Simulation summary

When a TiN(001)/a-Al2O3/TiN(001) stack with 5.2 × 10¹⁴ cm⁻² of additional O (interface 2) is calculated with HSE06 (remark: one small model of the interface; this method failed its lab check on electron barriers), the valence band offset between the electrode Fermi level and the oxide VBM is 3.21 eV.
We ran HSE06 on a stack of monoclinic HfO2(001) between TaC(001) electrodes (interface 1) (remark: one small model of the interface; this method failed its lab check on electron barriers) and found that its valence band offset between the electrode Fermi level and the oxide VBM is 4.82 eV.
When a stack of amorphous HfO2 between TaN(001) electrodes (interface 1) is calculated with PBEsol (remark: one small model of the interface; the same calculation in HSE06 failed its lab check on electron barriers), the valence band offset between the electrode Fermi level and the oxide VBM is 3.16 eV.
When a TiN(001)/a-HfO2/TiN(001) stack with 5.2 × 10¹⁴ cm⁻² of additional O (interface 2) is calculated with HSE06 (remark: one small model of the interface; this method failed its lab check on electron barriers), the valence band offset between the electrode Fermi level and the oxide VBM is 2.54 eV.
When a Pt/a-HfO2/Pt metal–insulator–metal (MIM) stack with (111) electrode faces (interface 1) is calculated with HSE06 (remark: one small model of the interface; run without spin; this method failed its lab check on electron barriers), the valence band offset between the electrode Fermi level and the oxide VBM is 2.33 eV.
When a stack of orthorhombic Hf0.5Zr0.5O2 between W(001) electrodes (interface 2) is calculated with PBEsol (remark: one small model of the interface; the same calculation in HSE06 failed its lab check on electron barriers), the valence band offset between the electrode Fermi level and the oxide VBM is 2.83 eV.